compound  system  method  remark  QTAIM charge of the attacked Nb center [e]  AIM charge on the departing oxygen atom [e]  AIM charge on the oxygen atom from the reactant molecule [e]  AIM charge on the hydrogen atom being transferred [e]
amorphous-phase Nb$_2$O$_5$  reaction Nb-O + CH3OH → Nb-OCH3 + H-O of one molecule with one Nb-O bond, at one 3.39 Å bond picked for a low transition state, with the attacked Nb bonded to 5 O, and the leaving O to 2 Nb at angles of 113° and 134° to the bond, at the transition state  r²SCAN+rVV10  a learned potential made the glass; other bonds change too; the attacked bond doesn't fully break  2.80  -1.23  -1.19  0.65